We ran r2SCAN+rVV10 on BaMgBr4 [I41/a] and found that its conduction-band effective mass parallel to the ab plane is 0.33 mₑ and its electron effective mass along c is 0.37 mₑ.
When triclinic PdInF₆ [P-1] is calculated with r²SCAN, the electron m* at 11° relative to the c axis is 2.5 mₑ, the effective mass of electrons at an angle of 9° to the crystallographic b axis is 6.5 mₑ and the m_e* at 15° from the (100) plane normal is 7.7 mₑ.